crystal  space group  system  functional  result
hexagonal SrRh<sub>6</sub>SiAs<sub>3</sub>  P-6m2  (11-20)-oriented surface, top layer As, then 2 Rh  DFT-r2SCAN  change in distance of the outermost As atoms from the slab midplane on relaxation 0.04 Å
triclinic gadolinium zirconium oxide (Gd<sub>4</sub>Zr<sub>3</sub>O<sub>12</sub>)  P-1  (1-20)-oriented surface, top layer O, then O and 2 O  DFT-r2SCAN  change in distance of the outermost O atoms from the slab midplane on relaxation -0.37 Å
ZrSi2-type HfSi<sub>2</sub>  -  (010)-oriented surface, top layer Si, then Hf  DFT-r2SCAN  change in distance of the outermost Si atoms from the slab midplane on relaxation -0.21 Å
tetragonal vanadium telluride (VTe<sub>4</sub>)  P4/mcc  (101)-oriented surface, top layer Te, then Te and V  r2SCAN+rVV10  change in distance of the outermost Te atoms from the slab midplane on relaxation 0.70 Å
orthorhombic scandium vanadium oxide (ScVO<sub>4</sub>)  Cmcm  (001)-oriented surface, top layer half a plane of Sc, then O  DFT-r2SCAN  change in distance of the outermost Sc atoms from the slab midplane on relaxation -0.36 Å
Co2AlSi2  P-3m1  (0001) surface, ending in Si over Co  DFT-r2SCAN  change in distance of the outermost Si atoms from the slab midplane on relaxation -0.07 Å
NiCr2Se4  C2/m  (20-1) surface, ending in Se over Cr  DFT-r2SCAN  change in distance of the outermost Se atoms from the slab midplane on relaxation 0.03 Å
tetragonal silver tantalum oxide (AgTaO<sub>3</sub>)  P4/mbm  (201)-oriented surface, top layer half a plane of AgO, then O  DFT-r2SCAN  change in distance of the outermost Ag atoms from the slab midplane on relaxation 0.36 Å; change in distance of the outermost O atoms from the slab midplane on relaxation 0.18 Å
trigonal bismuth scandium ruthenium oxide (BiScRuO<sub>6</sub>)  P-31c  (0001)-oriented surface, top layer half a plane of Bi, then 3 O  DFT-r2SCAN  change in distance of the outermost Bi atoms from the slab midplane on relaxation -0.25 Å
orthorhombic Rb<sub>2</sub>CuBr<sub>2</sub>Cl<sub>2</sub>  Cmce  (110)-oriented surface, top layer Cl, then Br  r2SCAN+rVV10  change in distance of the outermost Cl atoms from the slab midplane on relaxation -0.07 Å
monoclinic Cu<sub>2</sub>CdGeTe<sub>2</sub>Se<sub>2</sub>  C2  (100)-oriented surface, top layer half a plane of Cu, then TeSe  r2SCAN+rVV10  change in distance of the outermost Cu atoms from the slab midplane on relaxation -1.19 Å
tetragonal Cu<sub>2</sub>AuPS<sub>4</sub>  I-42m  (001)-oriented surface, top layer half a plane of Cu, then 2 S  DFT-r2SCAN  change in distance of the outermost Cu atoms from the slab midplane on relaxation -1.00 Å